First-principles data

Within r2SCAN+rVV10, a monolayer of SnS-type PbSnS₂ whose upper sublayer holds Sn and S and whose lower sublayer holds Pb and S (relaxed from a polar start) (remark: not checked against measurements) is found to have a unit-cell length along the armchair direction of 4.246 angstrom, an in-plane lattice constant along zigzag of 4.096 angstrom, a vertical centre-to-centre distance between the highest and lowest atoms of 2.92 angstrom, an off-centre shift of the cations in the armchair direction of 0.263 angstrom, an in-plane dipole moment per unit area (2D polarization) of 214 pC/m and an electrostatic potential step ΔV (upper minus lower vacuum) of -0.868 V.